{"formula": "Ca4GdO(BO3)3", "sg": "Cm", "xc": "PBE0", "incompressibility [GPa]": 104}